When the nitrogen-vacancy–sulfur complex near the interface of SiO2-capped polar GaN (1.3 Å into the GaN from interface 1, the Ga face, (0001), of GaN against SiO2) is calculated with HISS (remark: one site in one model; the defect moves or rebonds away from this site; includes a wider rearrangement of the stack; not checked against measurements), the E_b(S) at constant q = 0 (vs. free S atom, E_b > 0 means bound) is 5.02 eV, the E_b(S) at constant q = -1 (vs. free S atom, E_b > 0 means bound) is 4.80 eV and the S binding energy relative to the gas-phase atom (positive when bound, electron chemical potential at the GaN CBM) is 4.80 eV.
We ran HSE06 on an N vacancy with added S near the interface of Al2O3 on GaN(0001) (1.5 Å into the GaN from interface 1, the Ga face, (0001), of GaN against Al2O3) (remark: one site in one model; its depth differs with its charge; not checked against measurements) and found that its E_b(S) at constant q = -1 (vs. free S atom, E_b > 0 means bound) is 2.68 eV.
When V_O + S near the interface of o-Hf0.5Zr0.5O2(100) on amorphous SiO2 (0.7 Å into the orthorhombic Hf0.5Zr0.5O2 from interface 1) is calculated with HSE06 (remark: one site in one model; a lower state of another sort isn't counted; the defect moves or rebonds away from this site; includes a wider rearrangement of the stack; not checked against measurements), the binding energy (positive if bound) relative to a free S atom (Fermi level at the VBM of orthorhombic Hf0.5Zr0.5O2) is 8.91 eV.